Computed values

* CaF2(111) surface, reaction Ca* + F* + Hhfac(g) → Ca(hfac)* + HF(g) at a top Ca atom (originally bonded to 7 F), 1.52 nm² surface cell: rev-vdW-DF2//r2SCAN+rVV10 (remark: not checked against measurements) ligand uptake energy (negative = exothermic) 0.29 eV